Within HSE06, In3Ga2P5 (I-4m2) is found to have a calculated band gap of 1.69 eV.
Within r²SCAN, rhombohedral Co$_{3}$Cu$_{2}$AgIn$_{2}$ (R3m) is found to have a calculated band gap of 0.00 eV.
Within rSCAN, hexagonal Nb$_{3}$Se$_{2}$Te$_{4}$ (P$\bar{6}$m2) is found to have a calculated band gap of 0.00 eV.
rhombohedral ordered Ge$_{1.5}$Si$_{1.5}$N$_{4}$ (R3) (+1.5% biaxial strain in the (0001) plane, other dimensions held) was studied in DD-r²SCANH, where its calculated band gap equals 4.72 eV.
tetragonal CsCd$_{4}$N$_{2}$As (P4/mmm) (on the lattice of CsZn4N2As) was studied in HSE06, where its calculated band gap equals 0.00 eV.
rhombohedral PtWSe$_{4}$ (R$\bar{3}$m) was studied in rev-vdW-DF2, where its calculated band gap equals 0.00 eV.
Within HSE06, orthorhombic MgMnO$_{3}$ (Cmcm) (remark: not the ground state) is found to have a calculated band gap of 2.82 eV.
orthorhombic Mo$_{3}$VS$_{8}$ (Cmcm) was studied in HSE12s, where its calculated band gap equals 0.00 eV.
monoclinic ordered RuAs$_{1.5}$P$_{0.5}$ (Pm) (-1.2% biaxial strain in the (001) plane) was studied in HSE06, where its calculated band gap equals 0.83 eV.
orthorhombic Cd$_{3}$MgS$_{2}$Te$_{2}$ (Pmm2) (+0.8% biaxial strain in the (100) plane) was studied in DD-RSH-CAM, where its calculated band gap equals 1.89 eV.
Within HSE12, rhombohedral Hf$_{5}$C$_{4}$O (R$\bar{3}$m) is found to have a calculated band gap of 0.00 eV.
Within HSE06+D3, triclinic C$_{2}$H$_{18}$CdN$_{2}$O$_{12}$S$_{2}$ (P$\bar{1}$) (+1.6% biaxial strain in the (001) plane, other dimensions held) is found to have a calculated band gap of 6.55 eV.
C4H20Cl6Ir2O6 (P-1) (at 4 GPa) was studied in r²SCAN+rVV10, where its calculated band gap equals 2.42 eV.
rhombohedral MgPd$_{4}$O$_{8}$ (R$\bar{3}$m) (+3.6% shear strain between [11-20] and [1-100]) was studied in HSE06 (remark: doubtful), where its calculated band gap equals 1.13 eV.
Within GW (G0W0@HSE06), Ge2Sb2Se5 (Cm) (+1.5% uniaxial strain along [100], other dimensions held) (remark: doubtful) is found to have a calculated band gap of 0.29 eV.
Within LDA, monoclinic C$_{5}$Cl$_{3}$MnO$_{5}$Sn (P2$_{1}$/c) (+2% biaxial strain in the (001) plane) is found to have a calculated band gap of 3.38 eV.